Simulation summary

Task: estimate the r2SCAN+rVV10 result for Si2Cl6 adsorbed on a-Si3N4 with 4.3 NH2/nm² and 4.3 NH/nm² (1.16 nm² cell) (remark: not checked against measurements; includes a surface proton's move; one patch of a glass that a learned potential made; the slab has a lower form).
Answer: molecular adsorption energy (negative if bound) -1.27 eV

Task: estimate the DFT-r2SCAN result for Mo_{C} in cubic diamond (carbon) (net spin 2 μB at charge 0 and 1 μB at charge -1) (remark: this method missed its lab check).
Answer: transition level above valence band (0/-1) 3.54 eV and transition level below conduction band (0/-1) 0.82 eV

Q: What does HSE06 ΔSCF on r2SCAN+rVV10 geometries give for an O atom (in C4H10AlO4; bonded to C and Al; accepting an H bond from O) of the adsorbed product of the step O-AlMe(OiPr)* + O3 → O-Al(OiPr)(CH2-OOOH)* (earlier: AlMe2(OiPr) monomer binds at O-H and loses Me as CH4) on α-cristobalite SiO2(101) slab with single (Q3) silanols at a coverage of 4.9 nm⁻² (coverage 0.61 per nm²) (remark: not checked against measurements; the product may have lower forms)?
A: The core-level O 1s binding-energy shift (relative to O bonded to C and Al in gaseous AlMe2(OiPr)) is 0.13 eV.

Task: estimate the LAK + Boltzmann transport with a constant relaxation time result for the Mg-Ga compound Mg2Ga (P-62c, #190) (r2SCAN structure) (remark: the same calculation in r2SCAN missed its lab check on Hall coefficients for a constant mean free path).
Answer: ordinary weak-field Hall coefficient at 295 K (negative if electron-like) (field along a) 1.83 ×10⁻¹⁰ m³/C, ordinary weak-field Hall coefficient at 295 K (negative if electron-like) (field along c) 4.65 ×10⁻¹⁰ m³/C and ordinary weak-field Hall coefficient at 295 K (negative if electron-like) (averaged over directions) 2.77 ×10⁻¹⁰ m³/C

Task: estimate the HSE06 (relaxed in HSE06) result for H interstitial in amorphous In-Ga-Zn-O (In:Ga:Zn = 3:1:2) (remark: a learned potential made the glass; not checked against measurements; the RPA puts such levels lower in energy; some of its traps are shallow in r2SCAN, and may ionise in a larger cell).
Answer: standard deviation over sites of the transition level (+1/-1) 0.26 eV

Q: What does PBEsol ΔSCF on r2SCAN geometries give for S on O's site in monoclinic HfO2 (P21/c) (charge 0, on the O site with 3 Hf at 2.04 to 2.14 Å, atom: Hf with 6 O at 2.04 to 2.34 Å and 1 S at 2.37 Å, 2.4 Å from the defect) (remark: such values missed their lab check, which had only other elements; the frozen core may make Hf's shifts 10 to 20% too large)?
A: The core-level Hf 4f binding-energy shift (relative to the perfect crystal) is -0.25 eV.

Task: estimate the PBE0-D3(BJ) on r2SCAN+rVV10 geometries result for the reaction Ge-S + HF → Ge-F + H-S of one molecule with one Ge-S bond in GeS2 (amorphous) (at one 2.25 Å bond picked for a low transition state, with the attacked Ge bonded to 4 S, and the leaving S to 2 Ge at an angle of 104° to the bond) (remark: barely checked against measurements; a learned potential made the glass; other bonds change too; probably about 0.2 eV too low, to judge by coupled cluster on molecules; the highest of 2 saddles; includes a lasting rearrangement of the glass; a higher saddle may lie on the way).
Answer: transition-state energy (relative to the free gas and the empty glass) 0.09 eV

Q: What does DFT-r2SCAN give for interstitial H in amorphous In-Ga-Zn oxide (In:Ga:Zn = 1:3:6) (charge -1, as a hydroxyl whose O is bonded to Zn at 1.95 Å, Zn at 2.00 Å, Zn at 2.22 Å, with the next O 1.76 Å from H) (remark: a learned potential made the glass; this method's wavenumbers just missed their lab check)?
A: The harmonic O-H stretch wavenumber is 3438 cm-1, the O-H bond length is 0.976 Å and the Bader charge of H is 0.60 e.

Task: estimate the PBEsol + non-self-consistent spin-orbit coupling on rescaled r2SCAN geometries result for a self-supporting film (orientation (11-20), thickness 1.78 nm) of molybdenum monophosphide (MoP) (P-6m2, #187) (11 atomic layers, 300 K, current along [0001]) (remark: not checked against measurements; functionals differ widely on its moments).
Answer: ballistic conductance per width (Fermi level shifted by -0.2 eV) 11.2 G₀/nm, ballistic conductance per width (Fermi level shifted by -0.1 eV) 10.7 G₀/nm, ballistic conductance per width (Fermi level shifted by +0.1 eV) 13.0 G₀/nm and ballistic conductance per width (Fermi level shifted by +0.2 eV) 13.2 G₀/nm

Q: What does DFT-r2SCAN give for a Zn atom (bonded to 4 O; 2.36 Å from the defect) at interstitial H (charge +1; as a hydroxyl; nearest metals Zn at 2.4 Å, In at 2.6 Å, Ga at 2.6 Å, In at 2.8 Å and In at 2.9 Å) in amorphous InGaZnO4 (cooled at 270 K/ps) (remark: such values missed their lab check; a learned potential made the glass)?
A: The quadrupole coupling C_Q of ⁶⁷Zn is -23.9 MHz and the field-gradient asymmetry η is 0.82.

Q: What does r2SCAN+rVV10 give for the reaction O-H* + Hf(NMe2)4 → O-Hf(NMe2)3* + HNMe2 (first ligand exchange) on GaN(0001), with OH on three in four of the top Ga atoms and H2O on the rest (1.05 nm² cell) (remark: not checked against measurements; the polar slab has an unscreened field)?
A: The adsorption energy before reaction (negative if bound) is -1.17 eV.

Q: What does optB86b-vdW give for a 5-layer stack of WS2 in AbA CaC AbA BaB AcA stacking (sites lettered from the bottom, anions in capitals) (remark: not checked against measurements)?
A: The valence band maximum relative to the vacuum above is -5.398 eV and the conduction band minimum relative to the vacuum above is -4.294 eV.

Q: What does ωB97X-D3(BJ) give for gaseous AlF3(NHMe2) (name: (dimethylamine)trifluoroaluminium)?
A: The Al-F distance (center to ligand) is 1.667 Å, the Al-N distance is 1.979 Å, the F-Al-F angle is 116 degrees, the smallest F-Al-N angle is 101 degrees and the largest F-Al-N angle is 102 degrees.

Task: estimate the rev-vdW-DF2 result for the reaction NiCp2* → Ni(cyclo[CCHCHCHCH])(Cp)* + H* on Ni/Si-terminated NiSi(111) (remark: this method puts whole depositions too far uphill).
Answer: reaction energy (each species adsorbed separately) -1.80 eV

Task: estimate the DFT-PBEsol result for Zr segregant at the Al-terminated Mo(110)/α-Al2O3(0001) coincidence interface (one solute atom per 0.77 nm², matched at 11:4 surface cells, rotated by 7.1°, Al2O3 strained by 2.4% and -3.9%) (remark: not checked against measurements; an idealized interface, with no sites tried inside the Al2O3; the cell's two interfaces act on each other across the thin layer).
Answer: segregation energy from a substitutional site in bulk Mo (negative if bound) (most stable site) -1.86 eV

Task: estimate the B3LYP-D4/C-PCM result for the 1st TS for Ge-Si cleavage with OH⁻(aq) as the etching species and the Ge(OH)3-SiH3 cluster standing in for SiGe (3 further explicit waters, etchant at 1 mol/L, associative path; at this point: Ge-O forms).
Answer: Ge-Si distance (bond to the leaving group) 2.379 Å, magnitude of the imaginary frequency 72 cm-1, Ge-O distance (forming bond) 2.743 Å and angle between the forming bond and the bond to the leaving group 73 degrees

Q: What does PBEsol ΔSCF on r2SCAN geometries give for interstitial N next to interstitial N in wurtzite AlN (P63mc) (charge -2, atom: N with 4 Al at 1.81 to 2.15 Å, 2.4 Å from the defect) (remark: such values missed their lab check)?
A: The core-level N 1s binding-energy shift (relative to the perfect crystal) is -1.71 eV.

Q: What does r2SCAN-D4/SMD//B3LYP-D4 give for the hydrolysis of the Ge–H bond in the germanium cluster model GeH2(GeH3)–H in aqueous solution (3 further explicit waters, in pure water, direct path with no adduct) (remark: this method missed its lab check)?
A: The Gibbs energy of the reactant complex relative to the separated reactants (25 °C) is 21.3 kJ/mol, the Gibbs energy of the transition state relative to the separated reactants (Ge-O forms, Ge-H breaks and 4 H transfers, 25 °C) is 167.7 kJ/mol and the Gibbs energy of the product complex relative to the separated reactants (25 °C) is 16.8 kJ/mol.

Task: estimate the transition-state theory on RPBE//r2SCAN+rVV10 result for the etch step (*Ge)2GeF2 + HF(g) → (*Ge)GeF3 + *GeH (HF breaking the Ge-Ge back bond; once the site has reacted with 1 HF) on H-terminated Ge(100)-(2×1) (one H per dimer atom) (1.28 nm² cell) (remark: r2SCAN+rVV10 missed its lab check on barriers).
Answer: log10 of the rate of crossing the barrier in s⁻¹ (from the gas at 1 Torr, per free site, 25 °C) -23.7, log10 of the rate of crossing the barrier in s⁻¹ (from the gas at 1 Torr, per free site, 250 °C) -12.2 and log10 of the rate of crossing the barrier in s⁻¹ (from the gas at 1 Torr, per free site, 600 °C) -5.9

Task: estimate the rev-vdW-DF2 result for Co(PF3)4 adsorbed on the Si-terminated CoSi2(111) surface (remark: this method missed its lab check; the surface itself rearranges).
Answer: formation energy (against Co(s), HF(g), PH3(g) and H2(g)) -7.63 eV

Q: What does a collision-limit estimate on PBE0-D3(BJ) with Lindemann falloff give for the gas-phase reaction Al(MeCp)(CH3)2 → Al(MeCp)(CH3) + CH3 (remark: not checked against measurements)?
A: The log10 of an upper bound on the rate constant in s⁻¹ (300 °C, in 100 Pa of N2) is -9.5.

Q: What does r2SCAN+rVV10 give for wurtzite-type AlN with lanthanum substituted on 8.33% of the cation sites ((0001) film at -1% biaxial strain, one quasi-random Al44La4N48 cell, single domain)?
A: The clamped-ion piezoelectric constant e33 is -0.59 C/m², the internal-strain part of the piezoelectric constant e33 is 1.91 C/m² and the clamped-ion elastic constant C33 is 446 GPa.

Q: What does rev-vdW-DF2 give for the dissociation of adsorbed Zn(C2H5)2F into adsorbed Zn(C2H5)2 and F on Ru(0001) (remark: this method missed its lab check; only an estimate, as no saddle converged; a reactant or product has no intact minimum; further bonds break past the saddle)?
A: The activation barrier from the adsorbed reactant is 0.17 eV.

Task: estimate the scalar-relativistic PBE0 result for an isolated pair of neutral Au and Tl atoms (lowest electronic state found, spin-unrestricted) (remark: unlike r2SCAN's).
Answer: net number of unpaired spins (0.5 Å apart) 2